Computed values

compound & space group & case & theory & remark & vertical luminescence energy for conduction-band electron capture, initial defect charge 0 [eV] & vertical absorption energy for exciting an electron from the defect at charge -1 to the conduction band [eV] \\
\hline
monoclinic HfO2 & P21/c & In on Hf's site next to Nb on Hf's site, net spin 0 μB at charge 0 and 1 μB at charge -1 & DD-r2SCAN & such values missed their lab check & 1.24 & 3.16 \\